BaGa₂S₂Se₂ in Cccm
functional: PBEsol
min. optical phonon freq. at Γ (imag. as negative): 35.27 cm^-1
one-third of the trace of the high-frequency dielectric tensor: 5.759
directionally averaged lattice thermal conductivity κL at 300 K: 2.567 W/m·K
average κL at 300 K (isotopically pure): 2.604 W/m·K
n_avg (long-wavelength limit, mean over directions): 2.400

MoV₂C₂ in R3̄m
functional: PET-MAD-S 1.6 (machine-learned potential)
C44: 126.2 GPa
VRH Poisson's ratio: 0.232
polycrystalline longitudinal elastic wave velocity vl: 8.102 km/s
polycrystalline shear wave velocity: 4.784 km/s
Debye characteristic temperature from elastic data: 718.9 K

Zr2HgN in Cmcm
functional: r²SCAN
min. optical phonon freq. at Γ (imag. as negative): 49.54 cm^-1

RhNiP in F4̄3m
functional: LAK
cell volume per atom: 13.4 Å3/atom

HfSn₂O₆ in P3̄1m
functional: PET-MAD-S 1.6+D3(BJ) (machine-learned potential)
remark: without LO-TO splitting
highest optical phonon frequency at Γ: 739 cm^-1

HfPtNi₂ in P4/mmm, on the lattice of HfPtPd2
functional: MS2
net magnetization: 0.00 μ_B/atom

TaTi₂N₃ in R32
functional: PBEsol
C33: 801.5 GPa
C44: 156.9 GPa
direction-averaged Drude plasma frequency: 4.475 eV
ωp (basal plane): 4.818 eV
ħω_p,c: 3.696 eV
ρ0λ averaged over transport directions: 8.659 10⁻¹⁶ Ω m²

BiSb₃P₄O₄ in P1
functional: vdW-DF-cx
hole effective mass (harmonic mean over directions): 0.273 m0